DFT results

Formula  Symmetry  System  Method  Remark  Threshold defect concentration (lowering the lattice thermal conductivity at 300 K by 10%) [cm⁻³]  Threshold defect concentration (lowering the lattice thermal conductivity at 300 K by 50%) [cm⁻³]
wurtzite AlN  P63mc  As on Al's site, charge +2, no free-carrier scattering, averaged over directions  HSE06 (partly with r²SCAN force constants) + T-matrix and Boltzmann transport  the same calculation in r2SCAN missed its lab check on dopants that give free carriers; the defect's scattering is probably a little low  8.7e+18  1.2e+20
bixbyite indium sesquioxide  Ia-3  Al_i, charge state +3, free-carrier scattering neglected  r²SCAN + T-matrix and Boltzmann transport  this method missed its lab check on dopants that give free carriers; the defect's scattering is probably a little low  1.5e+19  2.7e+20
monoclinic hafnium dioxide  P21/c  Sn_Hf, -2 charge state, excluding phonon scattering by free carriers, isotropic average  HSE06 (partly with r²SCAN force constants) + T-matrix and Boltzmann transport  the same calculation in r2SCAN missed its lab check on dopants that give free carriers; the defect's scattering is probably a little low; the host's anharmonic force constants fit less well than usual  5.1e+19  7.3e+20
4H-silicon carbide  P63mc  Pt_C, 4H polytype, C(k) site, charge state 0, orientation-averaged  HSE06 (partly with r²SCAN force constants) + T-matrix and Boltzmann transport  the same calculation in r2SCAN missed its lab check; from a small supercell, whose images affect the defect strongly  1e+18  2.1e+19